{"formula": "WNa4Se4S", "sg": "P212121, orthorhombic", "xc": "r2SCAN meta-GGA", "D_calc [g/cm³]": 3.80, "energy above the convex hull of competing phases [meV per atom]": 47, "cohesive energy (E_coh) [eV/atom]": 3.49}
{"formula": "Ga6Mn2P", "sg": "P2221, orthorhombic", "xc": "r2SCAN meta-GGA", "D_calc [g/cm³]": 5.96, "energy above the convex hull of competing phases [meV per atom]": 73, "cohesive energy (E_coh) [eV/atom]": 3.16, "DOS at E_F [per eV per atom]": 0.29}
{"formula": "VSnPt2Se6", "sg": "P1, triclinic", "xc": "r²SCAN+rVV10", "D_calc [g/cm³]": 8.01, "energy above the convex hull of competing phases [meV per atom]": 162, "cohesive energy (E_coh) [eV/atom]": 4.15, "DOS at E_F [per eV per atom]": 0.38}
{"formula": "Nb2Ti2TlK3Te8", "sg": "P-3m1, trigonal", "xc": "r2SCAN meta-GGA", "D_calc [g/cm³]": 5.79, "energy above the convex hull of competing phases [meV per atom]": 63, "cohesive energy (E_coh) [eV/atom]": 3.63, "DOS at E_F [per eV per atom]": 0.04}
{"formula": "TaHf2MnN5", "sg": "C2/m, monoclinic", "xc": "r2SCAN meta-GGA", "D_calc [g/cm³]": 9.72, "energy above the convex hull of competing phases [meV per atom]": 27, "cohesive energy (E_coh) [eV/atom]": 6.75}
{"formula": "Pd5CoNb2", "sg": "P-4m2, tetragonal", "xc": "r2SCAN meta-GGA", "D_calc [g/cm³]": 10.83, "energy above the convex hull of competing phases [meV per atom]": 56, "cohesive energy (E_coh) [eV/atom]": 5.09, "DOS at E_F [per eV per atom]": 0.43}
{"formula": "Mo3Ti7Te16", "sg": "Cm, monoclinic", "xc": "r2SCAN meta-GGA", "D_calc [g/cm³]": 6.56, "energy above the convex hull of competing phases [meV per atom]": 78, "cohesive energy (E_coh) [eV/atom]": 3.94, "DOS at E_F [per eV per atom]": 0.40}
{"formula": "Be2CON2", "sg": "P63/mmc, hexagonal", "xc": "r²SCAN+rVV10", "D_calc [g/cm³]": 2.32, "energy above the convex hull of competing phases [meV per atom]": 88, "cohesive energy (E_coh) [eV/atom]": 6.00}
{"formula": "CuSiO", "sg": "C2, monoclinic", "xc": "r2SCAN meta-GGA", "D_calc [g/cm³]": 4.66, "energy above the convex hull of competing phases [meV per atom]": 89, "cohesive energy (E_coh) [eV/atom]": 5.26}
{"formula": "Zr4PtGa3", "sg": "Amm2", "xc": "r2SCAN meta-GGA", "D_calc [g/cm³]": 8.31, "energy above the convex hull of competing phases [meV per atom]": 52, "cohesive energy (E_coh) [eV/atom]": 5.41, "DOS at E_F [per eV per atom]": 0.64}
{"formula": "CuFrTe3Se", "sg": "P212121, orthorhombic", "xc": "r²SCAN+rVV10", "D_calc [g/cm³]": 6.02}
{"formula": "PtIr3Mn2Cr2", "sg": "P-4m2, tetragonal", "xc": "r2SCAN meta-GGA", "D_calc [g/cm³]": 14.81, "energy above the convex hull of competing phases [meV per atom]": 55, "cohesive energy (E_coh) [eV/atom]": 5.44, "DOS at E_F [per eV per atom]": 0.65}
{"formula": "titania-II", "experiment": "density = 4.37 g/cm³ (srilankite); TiO2 (rutile, P42/mnm): cohesive energy = 6.63 eV per atom", "xc": "r2SCAN meta-GGA", "D_calc [g/cm³]": 4.33, "cohesive energy (E_coh) [eV/atom]": 6.77}
{"formula": "ditungsten trinitride", "sg": "P-62m, hexagonal", "xc": "r2SCAN meta-GGA", "D_calc [g/cm³]": 12.27, "cohesive energy (E_coh) [eV/atom]": 6.56, "DOS at E_F [per eV per atom]": 0.118}
{"formula": "Rh2BaGe2As4", "sg": "P21/c, monoclinic", "xc": "r2SCAN meta-GGA", "D_calc [g/cm³]": 6.53, "energy above the convex hull of competing phases [meV per atom]": 188, "cohesive energy (E_coh) [eV/atom]": 4.04, "DOS at E_F [per eV per atom]": 0.41}
{"formula": "Ga2Ge3Bi5", "sg": "Pm, monoclinic", "xc": "r²SCAN+rVV10", "D_calc [g/cm³]": 7.65, "energy above the convex hull of competing phases [meV per atom]": 52, "cohesive energy (E_coh) [eV/atom]": 3.05, "DOS at E_F [per eV per atom]": 0.12}
{"formula": "Zr2Fe2Sn", "sg": "P4/mbm", "xc": "r2SCAN meta-GGA", "D_calc [g/cm³]": 7.61, "energy above the convex hull of competing phases [meV per atom]": 160, "cohesive energy (E_coh) [eV/atom]": 5.02, "DOS at E_F [per eV per atom]": 0.54}
{"formula": "magnesium orthosilicate", "sg": "P-421m, tetragonal", "experiment": "Mg2SiO4 (forsterite, Pnma): density = 3.21 g/cm³ (given as specific gravity)", "xc": "r2SCAN meta-GGA", "D_calc [g/cm³]": 2.57, "energy above the convex hull of competing phases [meV per atom]": 127, "cohesive energy (E_coh) [eV/atom]": 5.73}
{"formula": "WGa2N4", "sg": "Pna21, orthorhombic", "xc": "r2SCAN meta-GGA", "D_calc [g/cm³]": 6.76, "energy above the convex hull of competing phases [meV per atom]": 223, "cohesive energy (E_coh) [eV/atom]": 5.04}
{"formula": "Mn2Mo2NbC", "sg": "P41212, tetragonal", "xc": "r2SCAN meta-GGA", "D_calc [g/cm³]": 8.14, "energy above the convex hull of competing phases [meV per atom]": 126, "cohesive energy (E_coh) [eV/atom]": 5.39, "DOS at E_F [per eV per atom]": 0.49}
{"formula": "tetraiodosilane", "sg": "I-42m, tetragonal", "experiment": "SiI4 (Pa-3): cohesive energy = 2.18 eV per atom (heats of formation); SiI4 (cubic, Pa-3): density = 4.198 g/cm³", "xc": "r2SCAN meta-GGA", "D_calc [g/cm³]": 3.69, "energy above the convex hull of competing phases [meV per atom]": -89, "cohesive energy (E_coh) [eV/atom]": 2.37}
{"formula": "W3Sr", "sg": "P-3m1, trigonal", "xc": "r2SCAN meta-GGA", "D_calc [g/cm³]": 9.82, "energy above the convex hull of competing phases [meV per atom]": 67, "cohesive energy (E_coh) [eV/atom]": 6.36, "DOS at E_F [per eV per atom]": 0.44}
{"formula": "Mn3CaGe", "sg": "Cm, monoclinic", "xc": "r2SCAN meta-GGA", "D_calc [g/cm³]": 4.70, "energy above the convex hull of competing phases [meV per atom]": 211, "cohesive energy (E_coh) [eV/atom]": 3.29, "DOS at E_F [per eV per atom]": 0.32}
{"formula": "chromium silicon telluride", "sg": "R-3, rhombohedral", "experiment": "density = 5.621 g/cm³ (hexagonal, calculated from X-ray cell)", "xc": "r²SCAN+rVV10", "D_calc [g/cm³]": 5.51, "energy above the convex hull of competing phases [meV per atom]": -51, "cohesive energy (E_coh) [eV/atom]": 3.54}
{"formula": "CuMoCa2", "sg": "Cmcm, orthorhombic", "xc": "r2SCAN meta-GGA", "D_calc [g/cm³]": 3.69, "energy above the convex hull of competing phases [meV per atom]": 95, "cohesive energy (E_coh) [eV/atom]": 3.39, "DOS at E_F [per eV per atom]": 0.71}
{"formula": "Rh2Nb3As2", "sg": "P21/m, monoclinic", "xc": "r²SCAN+rVV10", "D_calc [g/cm³]": 9.55, "energy above the convex hull of competing phases [meV per atom]": 127, "cohesive energy (E_coh) [eV/atom]": 6.02, "DOS at E_F [per eV per atom]": 0.66}
{"formula": "Zn4CdTe5", "sg": "I-4m2, tetragonal", "xc": "r2SCAN meta-GGA", "D_calc [g/cm³]": 5.63, "energy above the convex hull of competing phases [meV per atom]": 8, "cohesive energy (E_coh) [eV/atom]": 2.39}
{"formula": "HfPd2O5", "sg": "Pm, monoclinic", "xc": "r2SCAN meta-GGA", "D_calc [g/cm³]": 8.26, "energy above the convex hull of competing phases [meV per atom]": 61, "cohesive energy (E_coh) [eV/atom]": 5.28, "DOS at E_F [per eV per atom]": 0.11}
{"formula": "Th5Co2Pd13", "sg": "C2/m", "xc": "r2SCAN meta-GGA", "D_calc [g/cm³]": 12.32, "energy above the convex hull of competing phases [meV per atom]": 75, "cohesive energy (E_coh) [eV/atom]": 5.39, "DOS at E_F [per eV per atom]": 0.14}
{"formula": "SnZrGe", "sg": "Cmcm, orthorhombic", "xc": "r2SCAN meta-GGA", "D_calc [g/cm³]": 7.59, "energy above the convex hull of competing phases [meV per atom]": 99, "cohesive energy (E_coh) [eV/atom]": 4.76, "DOS at E_F [per eV per atom]": 0.25}
{"formula": "WSnZnSe5", "sg": "P1, triclinic", "xc": "r²SCAN+rVV10", "D_calc [g/cm³]": 6.68, "energy above the convex hull of competing phases [meV per atom]": 36, "cohesive energy (E_coh) [eV/atom]": 3.95, "DOS at E_F [per eV per atom]": 0.10}
{"formula": "Sn3Hf", "sg": "Pmma, orthorhombic", "xc": "r2SCAN meta-GGA", "D_calc [g/cm³]": 9.01, "energy above the convex hull of competing phases [meV per atom]": 95, "cohesive energy (E_coh) [eV/atom]": 4.14, "DOS at E_F [per eV per atom]": 0.41}